1. transition state in the aqueous cleavage of the Si-Si bond of SiH2(SiH3)-SiH3 (a cluster model of silicon) by water, 3 further explicit waters, in pure water, direct path with no adduct; at this point: Si-O forms, Si-Si breaks and 4 H transfers: ωB97M-V/SMD//B3LYP-D4 Wiberg bond index (WBI) for the Si-Si bond to the departing group 0.11, IAO charge on the central Si atom 0.80 e, intrinsic atomic orbital (IAO) charge of the departing silicon -0.22 e, Wiberg bond order of the Si–O bond being formed 0.67
2. bare Cu(111) facet, reaction MoOCl4 → MoOCl3* + Cl* (dissociative adsorption), 0.88 nm² cell: r²SCAN+rVV10 zero-point vibrational energy (ZPVE) correction to the reaction energy of the product relative to the separated reactants -0.01 eV
3. Ir4Si5 (iridium silicide) (P21/m): optB88-vdW//rev-vdW-DF2 formation energy per atom -0.58 eV atom⁻¹
4. reaction Sc(N(CH3)2)2* + H* → Sc(N(CH3)2)* + HN(CH3)2* on Al/Sc-terminated Al3Sc(111): harmonic transition-state theory on rev-vdW-DF2 (remark: this method missed its lab check on barriers; the saddle is only one stage's, and another may be higher; DFT didn't follow the whole path) log10(k_f/s⁻¹) at 200 °C, per site at unit coverages 0.4, log10(k_f/s⁻¹) at 300 °C, per site at unit coverages 2.9, log10(k_f/s⁻¹) at 400 °C, per site at unit coverages 4.6, common logarithm of the rate constant of the back reaction in s⁻¹ per site, at 300 °C and unit coverages 10.2
5. one Ru atom on free-standing pristine monolayer 1H-WSe2, where it lands, in a periodic sheet of 81 atoms: r²SCAN+rVV10 HOMO level, with the atom-side vacuum level as zero -4.79 eV, energy of the lowest unoccupied state referenced to the atom-side vacuum level -3.89 eV
6. [Zn(OH)4]²⁻ in aqueous solution, tetrahedral, singlet: B3LYP-D4/C-PCM with no outer waters minimum Zn–OH bond distance 1.993 angstrom, maximum Zn–OH bond distance 1.999 angstrom
7. 2H-WS2 (P63/mmc), H_{i}–Cl_{S} center, 2H polytype, at the measured lattice, charge 0, atom: S with 3 W at 2.38 to 2.41 Å, 3.7 Å from the defect: HSE06 ΔSCF on r²SCAN geometries (remark: such values missed their lab check, which had only other elements) S 2p BE shift vs. pristine crystal -0.17 eV
8. amorphous In2O3, In atom (bonded to 6 O; 2.69 Å from the defect) at interstitial H (charge -1; as a hydroxyl; nearest metals In at 2.6 Å, In at 2.7 Å, In at 2.8 Å, In at 2.9 Å and In at 3.0 Å): r2SCAN (remark: such values missed their lab check, which had only other elements; a learned potential made the glass; metals trap two of the electrons, and in HSE06 such forms are almost never as stable as charge +1; includes a lasting rearrangement of the glass) QCC C_Q for In-115 153 MHz, EFG asymmetry parameter η 0.17
9. dissociative electron ionisation of an isolated Mg(SH)2 molecule into Mg(SH)⁺, neutral SH and 2 outgoing electrons: B2GP-PLYP-D3(BJ)//ωB97X-D3(BJ) (remark: not checked against measurements) 0 K thermochemical threshold energy 10.77 eV
10. interstitial O in non-crystalline InGaZnO4, at a site where it rests at charge 0 as a peroxide ion, with O bonded to Ga at 1.95 Å, Ga at 2.16 Å, and O bonded to Zn at 1.99 Å, Ga at 2.03 Å: r2SCAN (remark: a learned potential made the glass; not checked against measurements, and a related check on crystals missed; a single hole may be bound too weakly; one site in one model; includes a lasting rearrangement of the glass) effective U parameter (correlation energy) -1.08 eV
11. GaN(10-10) facet whose top Ga atoms each carry one OH and whose top N atoms each carry one H, etch step *Ga + *NH + HCl(g) + H2O(g) → *Ga-Cl + *NH-H + H2O(g) (HCl splitting its H-Cl bond over Ga and NH, with H2O as the proton's relay), 0.99 nm² cell: rev-vdW-DF2//r²SCAN+rVV10 (remark: not checked against measurements) energy of co-adsorption of both molecules prior to reaction (exothermic negative) -0.95 eV, E_rxn (non-interacting products minus non-interacting reactants) 0.96 eV, reaction energy ΔE_r (free reactants to adsorbed products, desorption excluded) 0.49 eV, energy required to desorb the volatile reaction product 0.47 eV
12. W (110), bare, inhibitor layer of CF3COOH (bound by CF3COOH → C2OF3* + O* + ½ H2), 1.48 nm² cell: rev-vdW-DF2//r²SCAN+rVV10 (remark: r2SCAN+rVV10 missed its lab check on layers' densities and losses; the first product reacted further) saturation packing density, limited by available sites or by a loss of over 2.0 eV in energy gain relative to the first molecule 3.4 molecules per nm²
13. reaction MnOF2(g) → MnOF(g) + F(g): r²SCAN-D4//ωB97X-D3(BJ) (remark: not checked against measurements) bond dissociation energy D_0 4.78 eV
14. borophosphosilicate glass with three B and two P to 14 Si (modelled as Si28B6P4O75), reaction B-O + HF → B-F + H-O of one molecule with one B-O bond, at one 1.36 Å bond picked as typical, with the attacked B bonded to 3 O, and the leaving O to 1 B and 1 Si at an angle of 124° to the bond, at the transition state: r²SCAN+rVV10 (remark: the glass is a bond-switching model; the attacked bond doesn't fully break) imaginary normal-mode frequency with the remainder of the glass matrix immobilized 854 cm^-1, B–O distance (attacked atom to leaving atom) 1.53 angstrom, d(B–F) between the attacked atom and the F from the molecule 1.74 angstrom, separation between the incoming molecule's F and the transferred H 1.18 angstrom, d(O_leaving–H_transferred) 1.20 angstrom
15. beta-Si3N4, Cr_{Si}, charge 0, spin 1, about Cs symmetry, nucleus: Si with 4 N at 1.71 to 1.74 Å, 2.94 Å from the atom with the most spin, mean of 4 alike: r²SCAN on HSE06 geometries net spin within the atom's Voronoi cell 0.008 electrons
16. a-In–Ga–Zn–O with cation ratio In:Ga:Zn = 3:2:1, O atom (neighbours Zn at 2.03 Å (which has 5 O), In at 2.13 Å (5 O), In at 2.17 Å (5 O), In at 2.19 Å (4 O); 2.76 Å from the defect) at an O vacancy (charge +1; the missing O was bonded to 3 In and 1 Ga; nearest metals In at 1.9 Å, In at 2.3 Å, In at 2.5 Å, Ga at 2.8 Å and In at 3.8 Å): LAK on r²SCAN geometries (remark: a learned potential made the glass; it may ionize in a larger cell; this form is never the stable one in HSE06) s contribution to the local spin moment in the PAW sphere 0.012 electrons, n_p↑ − n_p↓ within the atomic PAW sphere 0.070 electrons
17. gas-phase dissociative electron attachment e⁻ + GeEtCl3 → GeEtCl2⁻ + Cl: r²SCAN-D4//ωB97X-D3(BJ) (remark: not checked against measurements) 0 K thermochemical threshold energy 1.23 eV
18. Al2O3/Ge(001) stack, O atom (bonded to 4 Al at 1.82 to 1.96 Å; 2.7 Å into the amorphous Al2O3 from the interface) in a stack: r²SCAN ΔSCF on HSE06 geometries (remark: atoms' shifts narrowly missed their lab check; one small model of the interface) O 1s XPS peak shift towards higher binding energy from the average position inside the amorphous Al2O3 0.70 eV
19. TiN(001)/a-HfO2/a-SiO2/TiN(001) with 1.7 nm⁻² of excess O, Ti atom (bonded to 6 N at 1.88 to 2.41 Å; bonded to the added N; 0.3 Å outside the electrode's outer plane against the amorphous HfO2) at interstitial N (2.1 Å into the amorphous HfO2 from the electrode's outer plane) in a stack: r2SCAN (remark: one small model of the interface; includes a wider rearrangement of the stack) ground-state net Bader charge on the titanium atom 1.99 e
20. bare (110)-oriented molybdenum surface, Si atom (bonded to O and 3 C) of intact adsorbed SiMe3(OEt), coverage 0.89 per nm²: r²SCAN on r²SCAN+rVV10 geometries net Bader charge of the silicon atom in the ground state 2.88 e
21. reaction Rh(EtCp)(chd)(g) + 39/4 O2(g) → Rh(s) + C6H6(g) + 7 CO2(g) + 11/2 H2O(g), chd: 1,3-cyclohexadiene: ωB97M-V with measured sublimation enthalpies (remark: this method missed its lab check) heat of reaction at 298 K (ΔH) -42.82 eV
22. a-In–Ga–Zn–O with cation ratio In:Ga:Zn = 1:3:6, O atom (neighbours Zn at 1.94 Å (which has 4 O), Zn at 1.95 Å (5 O), Zn at 1.97 Å (4 O), In at 2.08 Å (6 O)), defect-free, quenched sample 2: LAK ΔSCF on r²SCAN geometries (remark: not checked against measurements; a learned potential made the glass) O 1s core-level shift (CLS) from the mean O binding energy in the pristine film -0.44 eV
23. gas-phase ion-pair formation e⁻ + IrCp(PH3) → IrCp⁻ + PH3⁺ + e⁻: ωB97M-V//ωB97X-D3(BJ) (remark: not checked against measurements) 0 K thermochemical threshold energy 11.06 eV
24. gas-phase reaction SiPh(OMe)3 + HF → SiPhF(OMe)2 + MeOH: ωB97M(2)//PBE0-D3(BJ) (remark: not checked against measurements) ΔH_rxn at 298 K -36.9 kJ/mol